| Compound | Symmetry | Functional | ΔEf [eV/atom] |
|---|---|---|---|
| HgAg2GeSe4 | I-42m | r2SCAN+rVV10 | -0.2 |